Computed values

Task: estimate the r²SCAN+rVV10 result for a slab model of the cubic ZrO2 (111) surface (Fm-3m, free-standing, 5 cation layers) (after adsorption of 4 H2O per 45 Å² on each of the two surfaces) (remark: not checked against measurements; the film left that phase as it relaxed, and what it became depends on the search).
Answer: mean bond length in cation layer 1 (counted from the surface, mean of both faces) 2.128 Å, mean bond length in cation layer 2 (counted from the surface, mean of both faces) 2.145 Å and mean bond length in cation layer 3 (counted from the surface, mean of both faces) 2.146 Å